HfNbRu4Si4 in P4/mmm / PET-OMat-S (machine-learned potential) / modulus of rigidity (Hill average) 60.43 GPa / polycrystalline Young's modulus (Hill) 164.4 GPa / elastic stiffness c11 279.0 GPa / elastic stiffness c12 137.6 GPa / elastic stiffness c13 161.2 GPa / elastic stiffness c33 296.1 GPa
AsOsP in Pmn21, P = 8 GPa / DFT-r2SCAN (remark: doubtful) / direction-averaged optical dielectric constant 16.77 / directionally averaged long-wavelength refractive index 4.095